Formula	Space group	System	Theory	Remark	Maximum local spin moment [μB]
KFeTe2	C2/c	-	PBEsol	-	2.684
AuBiCr2O6	R3	-	PBE+U	-	2.920
O3-type potassium chromite	-	-	r2SCAN	not the ground state	2.910
NiCl2	-	sheet	PBEsol	-	1.457